Computed values

Sr2ScNbO6 (P4/mmm) by SevenNet-l3i5 (machine-learned potential) → V/N 14 Å3/atom
Ba₂BiNbO₆ (P4/mmm, No. 123) by WC → V/N 16 Å3/atom
Ba₂HfO₆Pb (P4/mmm, No. 123) by r2SCAN → V/N 15 Å3/atom
Ba2S3 (I41md) by r2SCAN → V/N 30 Å3/atom